Computed values

## amorphous InGaZnO_x (In/Ga/Zn molar ratio 2/1/2), O atom (of a hydroxyl; neighbours Zn at 2.03 Å (which has 5 O), Zn at 2.20 Å (4 O), In at 2.28 Å (5 O); H at 0.968 Å; 0.97 Å from the defect) at interstitial H (charge +1; as a hydroxyl; nearest metals Zn at 2.5 Å, Zn at 2.6 Å, In at 2.8 Å, In at 2.8 Å and In at 3.2 Å), spectrum broadened by 1 eV, photon energies calibrated using the experimental ZnO peak
LAK with a full core hole on r²SCAN geometries results
remark: such values missed their lab check; a learned potential made the glass; includes a lasting rearrangement of the glass
oxygen K-edge photoabsorption onset (defined by σ reaching 0.25 Mb): 533.12 eV
center of gravity of the O K-edge absorption from 528 to 548 eV: 539.24 eV
location of the 1st of 3 maxima in the O K-edge absorption cross-section: 535.6 eV
O K-edge absorption peak energy (2nd of 3 peaks): 538.4 eV
hν at O K-edge XAS peak 3 of 3: 545.1 eV

## amorphous In-Ga-Zn oxide (In:Ga:Zn = 2:1:1), O atom (of a hydroxyl; neighbours Ga at 1.98 Å (which has 5 O), In at 2.32 Å (5 O), In at 2.34 Å (5 O); H at 0.986 Å; 0.99 Å from the defect) at interstitial H (charge +1; as a hydroxyl; nearest metals Ga at 2.4 Å, In at 2.7 Å, In at 2.8 Å, Ga at 2.9 Å and Zn at 3.0 Å), 1 eV broadening, energy scale calibrated to ZnO's measured peak
r²SCAN with a full core hole results
remark: such values missed their lab check; a learned potential made the glass
oxygen K-edge photoabsorption onset (defined by σ reaching 0.25 Mb): 533.49 eV
center of gravity of the O K-edge absorption from 528 to 548 eV: 539.50 eV
location of the 1st of 4 maxima in the O K-edge absorption cross-section: 534.8 eV
O K-edge absorption peak energy (2nd of 4 peaks): 536.7 eV
hν at O K-edge XAS peak 3 of 4: 540.1 eV
energy position of peak 4 of 4 in the O K-edge X-ray absorption near-edge structure: 546.6 eV